{"formula": "O vacancy in the interfacial region of orthorhombic Hf₀.₅Zr₀.₅O₂(100) on amorphous SiO₂", "case": "1.9 Å into the amorphous SiO2 from interface 1, at a site bonded to 2 Si", "xc": "TASK", "remark": "one site in one model; the defect moves or rebonds away from this site; a nearby site is lower; a lower state of another sort isn't counted; not converged with the cell's size; the same calculation in HSE06 missed its lab check", "trap level E_t(+2/0) referenced to E_V of orthorhombic Hf₀.₅Zr₀.₅O₂ [eV]": 2.00}